Calculations on Ni2NBr (space group No. 156) (under 5 GPa) with DFT (PBEsol) yield a change in cell volume of -3.927 %.